Relaxed structures from a DFT study of Si3H8 adsorbed on Si-terminated NbSi2(10-12) precovered with 13.7 Si per nm²

They can include metastable forms and reference structures, such as a clean host or a free molecule. Learned potentials proposed many of the starting structures, and made any amorphous part.

A slab (H8Nb27Si84), relaxed in rev-vdW-DF2 with the first 45 atoms held:
119
Lattice="14.3393 0 0 -4.658 10.7008 0 0 0 27.5" pbc="T T F"
Si 10.837 1.617 6
Si 6.56 2.243 6.037
Si -0.275 5.184 6
Si 9.787 5.81 6.037
Si 2.952 8.751 6
Si -1.325 9.377 6.037
Si 13.782 0.504 6.487
Si 2.67 4.071 6.487
Si 5.897 7.638 6.487
Nb 8.364 0.541 6.881
Si 4.105 1.081 6.863
Nb 11.592 4.108 6.881
Si 7.332 4.648 6.863
Nb 0.479 7.674 6.881
Si 10.559 8.215 6.863
Nb 0.284 2.986 7.313
Nb 3.511 6.553 7.313
Nb 6.738 10.12 7.313
Nb 1.702 0.082 7.744
Nb 4.929 3.648 7.744
Nb 8.156 7.215 7.744
Si 9.119 3.031 7.763
Si -1.993 6.598 7.763
Si 1.234 10.165 7.763
Si 12.238 1.901 8.138
Si 1.126 5.468 8.138
Si 4.353 9.035 8.138
Si 6.803 2.023 8.588
Si 2.526 2.649 8.626
Si 10.03 5.59 8.588
Si 5.753 6.216 8.626
Si -1.082 9.157 8.588
Si 8.981 9.783 8.626
Si 9.748 0.911 9.076
Si -1.364 4.478 9.076
Si 1.863 8.045 9.076
Nb 4.331 0.947 9.47
Si 0.071 1.487 9.451
Nb 7.558 4.514 9.47
Si 3.298 5.054 9.451
Nb 10.785 8.081 9.47
Si 6.525 8.621 9.451
Nb 10.589 3.393 9.901
Nb -0.523 6.96 9.901
Nb 2.704 10.526 9.901
Nb 11.997 0.482 10.327
Si 5.084 3.427 10.309
Nb 0.889 4.067 10.345
Si 8.328 7.011 10.327
Nb 4.114 7.635 10.322
Si -2.807 10.55 10.318
Si 8.213 2.277 10.702
Si 11.464 5.84 10.703
Si 0.314 9.426 10.7
Si 5.943 5.977 11.139
Si 2.789 2.441 11.172
Si 12.856 3.056 11.154
Si 1.727 6.637 11.161
Si 9.242 9.549 11.17
Si 4.931 10.17 11.189
Si 9.01 4.884 11.606
Si 5.752 1.34 11.671
Si -2.138 8.411 11.656
Nb 0.312 1.325 12.122
Si 10.409 1.905 12.111
Nb 3.542 4.957 12.067
Si -0.747 5.5 12.116
Si 2.489 9.038 12.104
Nb 6.748 8.49 12.159
Nb 3.334 0.239 12.419
Nb 6.585 3.795 12.406
Nb 9.773 7.343 12.508
Si 12.22 0.192 12.907
Si 1.226 3.778 12.878
Nb 11.207 4.432 12.93
Si 4.213 7.474 12.921
Nb 0.084 8.033 12.917
Nb 7.993 0.863 12.967
Si 7.475 6.154 13.077
Si 4.283 2.69 13.253
Si -3.561 9.683 13.356
Si 8.855 3.312 13.547
Si 12.78 2.501 13.566
Si 1.001 10.43 13.56
Si 1.713 6.029 13.67
Si -2.217 6.792 13.747
Si 5.333 10.123 13.823
Si 1.584 1.935 14.445
Si 8.49 8.69 14.382
Si 4.368 5.609 14.531
Si 6.01 7.659 14.612
Si -1.534 9.752 14.734
Si 13.985 0.354 14.785
Si 6.793 4.79 14.945
Si 8.858 6.266 15.127
Si 3.807 1.33 15.196
Si 1.457 7.872 15.201
Si 0.797 4.186 15.277
Si 3.249 9.533 15.251
Si -1.719 4.019 15.389
Si 6.68 0.804 15.539
Si 8.799 1.931 15.51
Si 10.075 4.191 15.511
Si -0.986 7.666 15.633
Si 10.777 0.637 15.792
Si 2.456 5.823 16.128
Si 12.818 1.736 16.392
Si 5.304 9.149 16.387
H 5.405 3.314 17.336
H 1.826 2.739 17.514
H -2.736 10.014 17.863
H -0.335 10.325 18.049
Si -1.656 10.69 18.649
Si 2.678 2.321 18.676
Si 4.722 3.479 18.657
H 4.532 4.939 18.912
H 5.617 2.92 19.717
H 1.926 2.686 19.921
H -1.689 10.17 20.05

A slab (H8Nb27Si84), relaxed in rev-vdW-DF2 with the first 45 atoms held:
119
Lattice="14.3393 0 0 -4.658 10.7008 0 0 0 27.5" pbc="T T F"
Si 10.837 1.617 6
Si 6.56 2.243 6.037
Si -0.275 5.184 6
Si 9.787 5.81 6.037
Si 2.952 8.751 6
Si -1.325 9.377 6.037
Si 13.782 0.504 6.487
Si 2.67 4.071 6.487
Si 5.897 7.638 6.487
Nb 8.364 0.541 6.881
Si 4.105 1.081 6.863
Nb 11.592 4.108 6.881
Si 7.332 4.648 6.863
Nb 0.479 7.674 6.881
Si 10.559 8.215 6.863
Nb 0.284 2.986 7.313
Nb 3.511 6.553 7.313
Nb 6.738 10.12 7.313
Nb 1.702 0.082 7.744
Nb 4.929 3.648 7.744
Nb 8.156 7.215 7.744
Si 9.119 3.031 7.763
Si -1.993 6.598 7.763
Si 1.234 10.165 7.763
Si 12.238 1.901 8.138
Si 1.126 5.468 8.138
Si 4.353 9.035 8.138
Si 6.803 2.023 8.588
Si 2.526 2.649 8.626
Si 10.03 5.59 8.588
Si 5.753 6.216 8.626
Si -1.082 9.157 8.588
Si 8.981 9.783 8.626
Si 9.748 0.911 9.076
Si -1.364 4.478 9.076
Si 1.863 8.045 9.076
Nb 4.331 0.947 9.47
Si 0.071 1.487 9.451
Nb 7.558 4.514 9.47
Si 3.298 5.054 9.451
Nb 10.785 8.081 9.47
Si 6.525 8.621 9.451
Nb 10.589 3.393 9.901
Nb -0.523 6.96 9.901
Nb 2.704 10.526 9.901
Nb 11.998 0.482 10.326
Si 5.082 3.427 10.307
Nb 0.889 4.068 10.346
Si 8.329 7.013 10.329
Nb 4.113 7.634 10.321
Si -2.808 10.551 10.318
Si 8.213 2.276 10.699
Si 11.465 5.841 10.704
Si 0.313 9.426 10.701
Si 5.942 5.976 11.139
Si 2.789 2.443 11.17
Si 12.856 3.058 11.156
Si 1.727 6.639 11.162
Si 9.242 9.549 11.174
Si 4.93 10.17 11.188
Si 9.01 4.888 11.606
Si 5.752 1.339 11.67
Si -2.14 8.412 11.66
Nb 0.312 1.329 12.118
Si 10.41 1.902 12.11
Nb 3.541 4.957 12.067
Si -0.748 5.503 12.118
Si 2.491 9.037 12.105
Nb 6.744 8.486 12.152
Nb 3.335 0.242 12.417
Nb 6.584 3.79 12.4
Nb 9.771 7.345 12.517
Si 12.216 0.188 12.904
Si 1.23 3.775 12.882
Nb 11.209 4.43 12.925
Si 4.217 7.475 12.919
Nb 0.084 8.035 12.92
Nb 7.995 0.862 12.963
Si 7.472 6.148 13.082
Si 4.282 2.69 13.251
Si -3.555 9.691 13.363
Si 8.856 3.31 13.537
Si 12.785 2.503 13.572
Si 1.003 10.434 13.56
Si 1.708 6.024 13.673
Si -2.219 6.793 13.754
Si 5.331 10.121 13.824
Si 8.462 8.687 14.369
Si 1.577 1.937 14.452
Si 4.362 5.617 14.534
Si 6.013 7.668 14.618
Si -1.519 9.762 14.733
Si 13.971 0.357 14.771
Si 6.76 4.757 14.932
Si 3.803 1.344 15.208
Si 8.771 6.267 15.177
Si 1.463 7.87 15.203
Si 0.784 4.186 15.282
Si 3.247 9.538 15.259
Si -1.737 4.033 15.385
Si 6.687 0.813 15.536
Si 8.807 1.935 15.503
Si 10.049 4.205 15.498
Si -0.974 7.67 15.63
Si 10.781 0.639 15.79
Si 2.456 5.82 16.131
Si 12.819 1.749 16.386
H 10.35 8.611 16.408
Si 5.304 9.156 16.39
H 1.739 0.995 17.916
Si 10.151 8.759 17.886
H 8.733 9.199 18.104
H -2.593 6.041 18.365
H -1.299 9.973 18.488
H 9.349 5.747 18.631
Si -2.716 10.418 18.665
Si 10.497 6.665 18.899
H -2.964 10.665 20.117
H 10.638 6.835 20.377

A slab (H8Nb27Si84), relaxed in rev-vdW-DF2 with the first 45 atoms held:
119
Lattice="14.3393 0 0 -4.658 10.7008 0 0 0 27.5" pbc="T T F"
Si 10.837 1.617 6
Si 6.56 2.243 6.037
Si -0.275 5.184 6
Si 9.787 5.81 6.037
Si 2.952 8.751 6
Si -1.325 9.377 6.037
Si 13.782 0.504 6.487
Si 2.67 4.071 6.487
Si 5.897 7.638 6.487
Nb 8.364 0.541 6.881
Si 4.105 1.081 6.863
Nb 11.592 4.108 6.881
Si 7.332 4.648 6.863
Nb 0.479 7.674 6.881
Si 10.559 8.215 6.863
Nb 0.284 2.986 7.313
Nb 3.511 6.553 7.313
Nb 6.738 10.12 7.313
Nb 1.702 0.082 7.744
Nb 4.929 3.648 7.744
Nb 8.156 7.215 7.744
Si 9.119 3.031 7.763
Si -1.993 6.598 7.763
Si 1.234 10.165 7.763
Si 12.238 1.901 8.138
Si 1.126 5.468 8.138
Si 4.353 9.035 8.138
Si 6.803 2.023 8.588
Si 2.526 2.649 8.626
Si 10.03 5.59 8.588
Si 5.753 6.216 8.626
Si -1.082 9.157 8.588
Si 8.981 9.783 8.626
Si 9.748 0.911 9.076
Si -1.364 4.478 9.076
Si 1.863 8.045 9.076
Nb 4.331 0.947 9.47
Si 0.071 1.487 9.451
Nb 7.558 4.514 9.47
Si 3.298 5.054 9.451
Nb 10.785 8.081 9.47
Si 6.525 8.621 9.451
Nb 10.589 3.393 9.901
Nb -0.523 6.96 9.901
Nb 2.704 10.526 9.901
Nb 11.998 0.482 10.326
Si 5.083 3.428 10.308
Nb 0.889 4.068 10.345
Si 8.328 7.011 10.328
Nb 4.114 7.635 10.322
Si -2.807 10.55 10.318
Si 8.213 2.277 10.7
Si 11.464 5.84 10.703
Si 0.314 9.425 10.701
Si 5.943 5.977 11.139
Si 2.788 2.442 11.171
Si 12.856 3.058 11.155
Si 1.727 6.638 11.162
Si 9.242 9.548 11.17
Si 4.931 10.169 11.188
Si 9.009 4.886 11.606
Si 5.751 1.34 11.669
Si -2.138 8.411 11.657
Nb 0.311 1.326 12.119
Si 10.411 1.904 12.111
Nb 3.541 4.957 12.067
Si -0.747 5.501 12.117
Si 2.49 9.038 12.105
Nb 6.747 8.489 12.159
Nb 3.334 0.239 12.419
Nb 6.586 3.794 12.405
Nb 9.772 7.344 12.51
Si 12.218 0.191 12.905
Si 1.225 3.778 12.879
Nb 11.207 4.434 12.928
Si 4.211 7.472 12.921
Nb 0.083 8.033 12.922
Nb 7.993 0.865 12.962
Si 7.474 6.153 13.081
Si 4.283 2.692 13.25
Si -3.561 9.685 13.356
Si 8.856 3.312 13.543
Si 12.775 2.498 13.566
Si 1.002 10.429 13.556
Si 1.714 6.028 13.677
Si -2.218 6.793 13.749
Si 5.327 10.122 13.824
Si 1.583 1.932 14.441
Si 8.488 8.689 14.383
Si 4.368 5.609 14.533
Si 6.003 7.662 14.613
Si -1.533 9.754 14.736
Si 13.98 0.357 14.78
Si 6.787 4.781 14.945
Si 8.844 6.265 15.137
Si 3.808 1.333 15.19
Si 1.456 7.868 15.21
Si 0.797 4.181 15.281
Si 3.241 9.539 15.264
Si -1.722 4.025 15.382
Si 6.681 0.818 15.52
Si 8.8 1.937 15.507
Si 10.072 4.193 15.509
Si -0.988 7.669 15.639
Si 10.77 0.636 15.79
Si 2.461 5.816 16.136
Si 12.808 1.742 16.379
Si 5.298 9.15 16.392
H 5.058 3.397 17.388
H -3.273 10.553 17.575
H 1.708 2.253 17.698
H 0.162 10.338 17.877
Si 1.942 0.96 18.415
Si 5.364 2.706 18.679
Si 4.242 0.646 18.823
H 6.846 2.551 18.799
H 1.191 1.006 19.707
H 4.884 3.579 19.796
H 4.428 0.11 20.211

A slab (H8Nb27Si84), relaxed in rev-vdW-DF2 with the first 45 atoms held:
119
Lattice="14.3393 0 0 -4.658 10.7008 0 0 0 27.5" pbc="T T F"
Si 10.837 1.617 6
Si 6.56 2.243 6.037
Si -0.275 5.184 6
Si 9.787 5.81 6.037
Si 2.952 8.751 6
Si -1.325 9.377 6.037
Si 13.782 0.504 6.487
Si 2.67 4.071 6.487
Si 5.897 7.638 6.487
Nb 8.364 0.541 6.881
Si 4.105 1.081 6.863
Nb 11.592 4.108 6.881
Si 7.332 4.648 6.863
Nb 0.479 7.674 6.881
Si 10.559 8.215 6.863
Nb 0.284 2.986 7.313
Nb 3.511 6.553 7.313
Nb 6.738 10.12 7.313
Nb 1.702 0.082 7.744
Nb 4.929 3.648 7.744
Nb 8.156 7.215 7.744
Si 9.119 3.031 7.763
Si -1.993 6.598 7.763
Si 1.234 10.165 7.763
Si 12.238 1.901 8.138
Si 1.126 5.468 8.138
Si 4.353 9.035 8.138
Si 6.803 2.023 8.588
Si 2.526 2.649 8.626
Si 10.03 5.59 8.588
Si 5.753 6.216 8.626
Si -1.082 9.157 8.588
Si 8.981 9.783 8.626
Si 9.748 0.911 9.076
Si -1.364 4.478 9.076
Si 1.863 8.045 9.076
Nb 4.331 0.947 9.47
Si 0.071 1.487 9.451
Nb 7.558 4.514 9.47
Si 3.298 5.054 9.451
Nb 10.785 8.081 9.47
Si 6.525 8.621 9.451
Nb 10.589 3.393 9.901
Nb -0.523 6.96 9.901
Nb 2.704 10.526 9.901
Nb 11.998 0.482 10.326
Si 5.082 3.427 10.307
Nb 0.889 4.068 10.346
Si 8.33 7.013 10.33
Nb 4.114 7.634 10.32
Si -2.808 10.551 10.318
Si 8.213 2.276 10.699
Si 11.465 5.841 10.704
Si 0.313 9.426 10.701
Si 5.942 5.976 11.139
Si 2.789 2.443 11.17
Si 12.856 3.058 11.156
Si 1.727 6.639 11.162
Si 9.242 9.548 11.175
Si 4.93 10.17 11.189
Si 9.01 4.888 11.607
Si 5.752 1.339 11.669
Si -2.14 8.412 11.66
Nb 0.313 1.329 12.118
Si 10.41 1.903 12.11
Nb 3.541 4.958 12.067
Si -0.748 5.502 12.118
Si 2.491 9.037 12.105
Nb 6.745 8.487 12.152
Nb 3.335 0.242 12.417
Nb 6.584 3.791 12.4
Nb 9.771 7.344 12.517
Si 12.217 0.189 12.904
Si 1.23 3.774 12.882
Nb 11.208 4.429 12.925
Si 4.218 7.475 12.919
Nb 0.084 8.034 12.92
Nb 7.995 0.861 12.964
Si 7.472 6.149 13.082
Si 4.282 2.69 13.252
Si -3.554 9.691 13.363
Si 8.855 3.309 13.536
Si 12.786 2.503 13.572
Si 1.003 10.434 13.559
Si 1.708 6.023 13.672
Si -2.219 6.792 13.754
Si 5.334 10.124 13.825
Si 8.461 8.688 14.369
Si 1.582 1.934 14.45
Si 4.363 5.617 14.533
Si 6.011 7.673 14.617
Si -1.518 9.762 14.734
Si 13.973 0.357 14.77
Si 6.76 4.758 14.932
Si 3.809 1.343 15.21
Si 8.771 6.267 15.176
Si 1.462 7.867 15.202
Si 0.785 4.184 15.282
Si 3.242 9.54 15.253
Si -1.737 4.034 15.384
Si 6.681 0.815 15.538
Si 8.8 1.938 15.505
Si 10.047 4.204 15.496
Si -0.973 7.67 15.63
Si 10.771 0.639 15.798
Si 2.456 5.817 16.13
Si 12.812 1.747 16.38
H 10.343 8.614 16.417
Si 5.295 9.154 16.391
H 1.742 0.989 17.932
Si 10.156 8.753 17.898
H 8.738 9.19 18.129
H -2.58 6.034 18.369
H -1.292 9.967 18.491
H 9.361 5.735 18.617
Si -2.708 10.409 18.676
Si 10.505 6.654 18.898
H -2.95 10.65 20.13
H 10.636 6.815 20.378

A slab (H8Nb27Si84), relaxed in rev-vdW-DF2 with the first 45 atoms held:
119
Lattice="14.3393 0 0 -4.658 10.7008 0 0 0 27.5" pbc="T T F"
Si 10.837 1.617 6
Si 6.56 2.243 6.037
Si -0.275 5.184 6
Si 9.787 5.81 6.037
Si 2.952 8.751 6
Si -1.325 9.377 6.037
Si 13.782 0.504 6.487
Si 2.67 4.071 6.487
Si 5.897 7.638 6.487
Nb 8.364 0.541 6.881
Si 4.105 1.081 6.863
Nb 11.592 4.108 6.881
Si 7.332 4.648 6.863
Nb 0.479 7.674 6.881
Si 10.559 8.215 6.863
Nb 0.284 2.986 7.313
Nb 3.511 6.553 7.313
Nb 6.738 10.12 7.313
Nb 1.702 0.082 7.744
Nb 4.929 3.648 7.744
Nb 8.156 7.215 7.744
Si 9.119 3.031 7.763
Si -1.993 6.598 7.763
Si 1.234 10.165 7.763
Si 12.238 1.901 8.138
Si 1.126 5.468 8.138
Si 4.353 9.035 8.138
Si 6.803 2.023 8.588
Si 2.526 2.649 8.626
Si 10.03 5.59 8.588
Si 5.753 6.216 8.626
Si -1.082 9.157 8.588
Si 8.981 9.783 8.626
Si 9.748 0.911 9.076
Si -1.364 4.478 9.076
Si 1.863 8.045 9.076
Nb 4.331 0.947 9.47
Si 0.071 1.487 9.451
Nb 7.558 4.514 9.47
Si 3.298 5.054 9.451
Nb 10.785 8.081 9.47
Si 6.525 8.621 9.451
Nb 10.589 3.393 9.901
Nb -0.523 6.96 9.901
Nb 2.704 10.526 9.901
Nb 11.997 0.482 10.327
Si 5.084 3.427 10.309
Nb 0.889 4.067 10.345
Si 8.328 7.011 10.327
Nb 4.114 7.635 10.322
Si -2.807 10.55 10.318
Si 8.213 2.277 10.702
Si 11.464 5.84 10.703
Si 0.314 9.426 10.7
Si 5.943 5.977 11.139
Si 2.789 2.441 11.172
Si 12.856 3.056 11.154
Si 1.727 6.637 11.161
Si 9.242 9.549 11.17
Si 4.931 10.17 11.189
Si 9.01 4.884 11.606
Si 5.752 1.34 11.671
Si -2.138 8.411 11.656
Nb 0.312 1.325 12.122
Si 10.409 1.905 12.111
Nb 3.542 4.957 12.067
Si -0.747 5.5 12.116
Si 2.489 9.038 12.104
Nb 6.748 8.49 12.158
Nb 3.334 0.239 12.419
Nb 6.585 3.794 12.406
Nb 9.773 7.343 12.508
Si 12.22 0.192 12.907
Si 1.226 3.778 12.878
Nb 11.207 4.432 12.93
Si 4.213 7.473 12.921
Nb 0.084 8.033 12.918
Nb 7.994 0.863 12.967
Si 7.475 6.154 13.077
Si 4.283 2.69 13.254
Si -3.561 9.683 13.356
Si 8.854 3.312 13.547
Si 12.78 2.5 13.565
Si 1.001 10.43 13.56
Si 1.713 6.029 13.67
Si -2.217 6.792 13.747
Si 5.333 10.123 13.823
Si 1.583 1.935 14.445
Si 8.49 8.689 14.382
Si 4.369 5.609 14.531
Si 6.009 7.659 14.612
Si -1.534 9.752 14.734
Si 13.984 0.353 14.785
Si 6.792 4.79 14.945
Si 8.857 6.265 15.127
Si 3.806 1.33 15.196
Si 1.457 7.871 15.202
Si 0.797 4.186 15.277
Si 3.249 9.534 15.251
Si -1.719 4.018 15.388
Si 6.679 0.805 15.539
Si 8.799 1.931 15.509
Si 10.075 4.191 15.511
Si -0.986 7.666 15.633
Si 10.777 0.637 15.792
Si 2.456 5.822 16.128
Si 12.818 1.736 16.392
Si 5.303 9.149 16.387
H 5.397 3.314 17.332
H 1.821 2.735 17.514
H -2.744 10.01 17.86
H -0.342 10.319 18.047
Si -1.664 10.685 18.646
Si 2.673 2.316 18.675
Si 4.717 3.472 18.656
H 4.53 4.931 18.92
H 5.616 2.906 19.709
H 1.922 2.68 19.921
H -1.697 10.164 20.047
